Mn<sub>Zr</sub> in Hf<sub>3</sub>Zr<sub>3</sub>IrSb<sub>2</sub> [P31m] (substituted fraction x = 1/9) was studied in PBEsol+DMFT, where its largest long-lived d-shell local moment in the paramagnetic state equals 3.731 μ_B and its maximum equal-time d-shell moment equals 3.847 μ_B.

Within PBEsol+DMFT, an isolated sheet of Ti<sub>2</sub>ZrMoTe<sub>8</sub> [P2/m] (number of layers: 1) (remark: not the ground state) is found to have a largest long-lived d-shell local moment in the paramagnetic state of 1.369 μ_B and a maximum equal-time d-shell moment of 2.218 μ_B.

β-iron disilicide was studied in PBEsol+DMFT, where its largest long-lived d-shell local moment in the paramagnetic state equals 0.044 μ_B and its maximum equal-time d-shell moment equals 1.553 μ_B.

layered LiMoO<sub>2</sub> [R-3m] was studied in PBEsol+DMFT, where its largest long-lived d-shell local moment in the paramagnetic state equals 0.122 μ_B, its maximum equal-time d-shell moment equals 1.622 μ_B and its quasiparticle mass renormalisation equals 1.162.

Rh<sub>Ag</sub> in tetragonal silver indium disulfide (25% Rh-doped) was studied in PBEsol+DMFT, where its largest long-lived d-shell local moment in the paramagnetic state equals 1.584 μ_B and its maximum equal-time d-shell moment equals 1.757 μ_B.

Co<sub>Pt</sub> (next to 4 Cu and 8 Pt) in Pt<sub>6</sub>CuSb [P4/mmm] (substituted fraction x = 1/24) was studied in PBEsol+DMFT, where its largest long-lived d-shell local moment in the paramagnetic state equals 1.767 μ_B and its maximum equal-time d-shell moment equals 1.971 μ_B.

Neutral V<sub>Sc</sub> in Sc<sub>2</sub>CoGa [P4/mmm] (32-atom host supercell) was studied in PBEsol+DMFT, where its largest long-lived d-shell local moment in the paramagnetic state equals 0.455 μ_B and its maximum equal-time d-shell moment equals 1.495 μ_B.

Vanadium incorporated on the Nb sublattice in TaNbC [P3m1] (11.1% V-doped) was studied in PBEsol+DMFT, where its largest long-lived d-shell local moment in the paramagnetic state equals 0.132 μ_B and its maximum equal-time d-shell moment equals 1.798 μ_B.

Within PBEsol+DMFT, Fe<sub>9</sub>CoPt<sub>2</sub> [P4/mmm] is found to have a largest long-lived d-shell local moment in the paramagnetic state of 2.342 μ_B and a maximum equal-time d-shell moment of 2.641 μ_B.

ordered CsFeI<sub>2.5</sub>Br<sub>0.5</sub> [Cm] was studied in PBEsol+DMFT, where its largest long-lived d-shell local moment in the paramagnetic state equals 3.814 μ_B and its maximum equal-time d-shell moment equals 3.843 μ_B.

The (11-20) facet of CuAlF<sub>6</sub> [R-3] (film 4.8 angstroms in thickness) was studied in PBEsol+DMFT, where its largest long-lived d-shell local moment in the paramagnetic state equals 1.813 μ_B and its maximum equal-time d-shell moment equals 1.855 μ_B.

P<sub>As</sub> in Fe<sub>2</sub>NiAs [I4/mmm] (substituted fraction x = 1/9) was studied in PBEsol+DMFT, where its largest long-lived d-shell local moment in the paramagnetic state equals 2.012 μ_B and its maximum equal-time d-shell moment equals 2.433 μ_B.